Calculated properties

Calculations on the Si-Mg pair (SiC–MgC) in diamond (C) (charge state 0) with r2SCAN (remark: such values missed their lab check; one k-point can split like atoms by about 0.3 eV) yield an initial-state C 1s binding-energy shift from the perfect crystal (mean over 3 atoms 1.7 Å from the defect's centre) of -1.33 eV, an initial-state C 1s binding-energy shift from the perfect crystal (mean over 3 atoms 2.6 Å from the defect's centre, the 3rd highest in value of 3 sorts there) of -1.55 eV, an initial-state C 1s binding-energy shift from the perfect crystal (mean over 2 atoms 2.6 Å from the defect's centre, the 2nd highest in value of 3 sorts there) of -0.20 eV, an initial-state C 1s binding-energy shift from the perfect crystal (mean over 3 atoms 2.6 Å from the defect's centre, the highest in value of 3 sorts there) of 0.95 eV and an initial-state C 1s binding-energy shift from the perfect crystal (mean over 3 atoms 3.0 Å from the defect's centre) of 0.90 eV. With r2SCAN, we obtain for As on Si's site next to interstitial F in 4H-SiC (space group P63mc) (4H polytype, charge 0, on the Si site with 4 C at 1.88 to 1.89 Å) (remark: such values missed their lab check) an initial-state C 1s binding-energy shift from the perfect crystal (mean over 2 atoms 1.7 Å from the defect's centre) of 0.69 eV, an initial-state Si 2p binding-energy shift from the perfect crystal (mean over 2 atoms 2.2 Å from the defect's centre) of 0.24 eV, an initial-state C 1s binding-energy shift from the perfect crystal (one atom 2.5 Å from the defect's centre) of -0.36 eV, an initial-state Si 2p binding-energy shift from the perfect crystal (mean over 2 atoms 2.6 Å from the defect's centre) of 0.11 eV, an initial-state C 1s binding-energy shift from the perfect crystal (one atom 2.7 Å from the defect's centre) of 0.88 eV and an initial-state C 1s binding-energy shift from the perfect crystal (one atom 2.8 Å from the defect's centre) of -0.15 eV.